Calculated properties

formula	functional	Eckart tunneling factor at the highest transition state (100 °C)	Eckart tunneling factor at the highest transition state (200 °C)	Eckart tunneling factor at the highest transition state (300 °C)	Eckart tunneling factor at the highest transition state (400 °C)
vapor-phase conversion of CoCl₂ and SiH(CH₃)₃ into CoHCl and SiCl(CH₃)₃ by exchange of ligands	ωB97M-V//ωB97X-D3(BJ)	1	1	1	1
gas-phase protolysis Mo(CH2CHCH2)Cp(CO)2 + HN(CH3)2 → Mo(N(CH3)2)Cp(CO)2 + CH3CHCH2	ωB97M-V//ωB97X-D3(BJ)	2.2	1.6	1.4	1.3